* Mn(IO3)2 [P21]: r²SCAN + spin-orbit coupling magnetic anisotropy energy 0.20 meV per magnetic atom
* Pt9V2Ti [P4/mmm]: r²SCAN + spin-orbit coupling magnetic anisotropy energy 0.29 meV per magnetic atom, magnetic anisotropy field 6.6 T, magnetic hardness parameter 4.05, bound on the energy product 8 kJ/m³
* Rh4Mn3V [Pmmm]: r²SCAN + spin-orbit coupling magnetic anisotropy energy 0.17 meV per magnetic atom
* AlCo2Fe2 [R-3m]: r²SCAN + spin-orbit coupling magnetic anisotropy energy 0.068 meV per magnetic atom
* Mn3WV4 [P4/mmm]: r²SCAN + spin-orbit coupling magnetic anisotropy energy -0.16 meV per magnetic atom
* MnRb2Br6 [Fm-3m]: r²SCAN + spin-orbit coupling magnetic anisotropy energy 0.035 meV per magnetic atom
* Mn5V6Si [Immm]: r²SCAN + spin-orbit coupling magnetic anisotropy energy 0.0028 meV per magnetic atom
* TiFePt6 [P4/mmm]: r²SCAN + spin-orbit coupling magnetic anisotropy energy 0.29 meV per magnetic atom
* CuFe3Ti4 [P4/mmm]: r²SCAN + spin-orbit coupling magnetic anisotropy energy -0.053 meV per magnetic atom, spin magnetisation 0.06 T
* Sr2Mn2O5 [Cmmm]: r²SCAN + spin-orbit coupling magnetic anisotropy energy 0.19 meV per magnetic atom
* Cu2Pt3Fe2 [Cmmm]: r²SCAN + spin-orbit coupling magnetic anisotropy energy 1.7 meV per magnetic atom